| Crystal | Symmetry | Method | Result | measured |
|---|---|---|---|---|
| Pb2CGe | P-4m2, #115 | DFT-PBE | volumetric mass density 8.021 g/cm^3; average nearest-neighbor distance 2.489 Å; lattice parameter along the a axis 4.059 Å; average of the 2 shortest interatomic distances from the Pb site 2.403 Å | - |
| LaSi2 (lanthanum disilicide) | P4_132, #213 | DFT-PBEsol | volumetric mass density 5.012 g/cm^3; average nearest-neighbor distance 2.612 Å; lattice parameter along the a axis 6.371 Å; average of the 8 shortest interatomic distances from the La site 3.192 Å | LaSi2 (α-ThSi2 type, I41/amd): density = 5.05 g/cm³ |